First-principles data

[r2SCAN meta-GGA] Nb2TaN3 (P-6m2), (10-11) facet: specific surface energy = 2.98 J/m²
[the study of adsorption in HSE06+D4 (starting from r2SCAN's structures)] ZnHfAs2 (I-42d), (100) facet, slab: large: adsorption energy E_ads of CO calculated using HSE06 with the D4 dispersion correction = -1.12 eV
[HSE06 hybrid DFT] ZrGe2 (zirconium digermanide) (P6222): heat of formation = -0.56 eV atom⁻¹
[HSE06, with r2SCAN's spin-orbit correction] CdCu2Ge3S8 (P-4), light: sun, lifetime: 1, gap: HSE06, bands: semilocal: computed absorber band gap in the cell = 2.28 eV